DFT results

| Formula | Symmetry | Method | L* | CIELAB a* (+ red, − green) | CIE 1976 b* coordinate | C*ab |
|---|---|---|---|---|---|---|
| Ti2AlB2 | Cmmm | r2SCAN | 73 | 3 | -3 | 4 |
| TiAl3-type HfGa3 | - | r2SCAN | 80 | -3 | -5 | 5 |
| Zr6FePd2 | P-62m | r2SCAN | 81 | 0.00 | 4 | 4 |
| YRhSn | P-62m, #189 | r2SCAN | 75 | -2 | 0.00 | 2 |
| Y3Zn4Al2 | C2/m, #12 | r2SCAN | 73 | 7 | 11 | 13 |
| Ta8Ir | I4/mmm, #139 | r2SCAN | 81 | 0.00 | 5 | 5 |
| NiCu5Zn4 | P4/mmm, #123 | r2SCAN | 91 | -6 | 21 | 22 |
| YRh4Sn6 | I-42m, #121 | r2SCAN | 76 | -1 | -3 | 3 |
| Hf5Ge3P | P63/mcm, #193 | r2SCAN | 77 | -4 | 3 | 5 |
| Sr3ScNb2O9 | P-3m1, #164 | r2SCAN | 30 | -4 | -13 | 14 |
| ScMgNiIr | F-43m, #216 | r2SCAN | 77 | 6 | 14 | 15 |
| tungsten diarsenide | Cmc21, #36 | r2SCAN | 74 | 3 | 0.00 | 3 |